First-principles data

formula & symmetry & theory & mean interband ε2 from 800 to 2500 nm \\
\hline
Ti2MoSi6 & C222 & r2SCAN & 24 \\
FeCoAl2 & I4/mmm & r2SCAN & 24 \\
TiNi2Ga5 & I4/mmm & r2SCAN & 33 \\
NiAu2Zn2 & C2/m & r2SCAN & 21 \\
RbIn4 & I4/mmm & r2SCAN & 19 \\
HfTa2Rh5 & Pbam & r2SCAN & 41 \\
La3YRu2 & C2/m & r2SCAN & 21 \\
TaCo2Cu & P4/mmm & r2SCAN & 36 \\
La2MgSn9 & P4/mmm & r2SCAN & 80 \\
YRuRh2B & P4/mmm & r2SCAN & 25 \\
NbVMn2 & Pmma & r2SCAN & 31 \\
Hf2PtP2 & P63/mmc & r2SCAN & 31 \\
YCo2Sb2 & P4/nmm & r2SCAN & 23 \\
AgSnGeS4 & Imma & r2SCAN & 1.4 \\
Pd9CuIn2 & P4/mmm & r2SCAN & 46 \\
La6InSe5 & C2/m & r2SCAN+rVV10 & 15 \\
Mg2Co5B4 & Fmmm & r2SCAN & 31 \\
Ba3La3YTe8 & R-3m & r2SCAN+rVV10 & 1.6 \\
Cu3Pt3Te8 & R-3m & r2SCAN+rVV10 & 21 \\
La2NiRu2 & Immm & r2SCAN & 29 \\
Sc3PtZn3Si2 & P-62m & r2SCAN & 29 \\
HfAgAu4 & C2/m & r2SCAN & 21 \\
LaAuAl5 & P4/mmm & r2SCAN & 35 \\
SrW4O12 & Im-3m & r2SCAN+U & 1.1 \\